DFT results

When orthorhombic Mo2 O3 (100) (space group No. 60) is calculated with r2SCAN+U, the adsorption energy of CO at a cation site is -1.18 eV.

We ran r2SCAN+U on triclinic Co1 Li2 Ni1 O4 (1-11) (space group No. 2) (on: cation) and found that its adsorption energy of CO at a cation site is -0.69 eV.